DFT results

GGA-PBEsol run on thortveitite-type Cd2As2O7 [C2/m] finished: shortest distance between two atoms = 1.696 Å
GGA-PBEsol run on KCdCl3 [#221] finished: theoretical band gap = 1.7 eV
PET-MAD-S 1.6 (machine-learned potential) run on TiW3Ge8 [#6] finished: elastic Debye temperature = 413.4 K
WC run on HfZrGe2S2 [P4mm] (remark: doubtful: it includes the strain energy of another functional's geometry) finished: formation energy = -1.3 eV/atom